Calculated properties

LDA gives monoclinic Ga<sub>2</sub>AlB<sub>3</sub>P<sub>6</sub> (Cm, monoclinic) (remark: doubtful: it includes the strain energy of another functional's geometry) an excess enthalpy over a mechanical mixture of R3m GaBP<sub>2</sub> and R3m AlBP<sub>2</sub> of 0.923 meV atom⁻¹.